DFT results

When Ca6ZrSe8 (Fm-3m) (biaxially strained by -0.75% in the (001) plane) is calculated with DD-r2SCANH, the calculated smallest direct gap is 3.129 eV.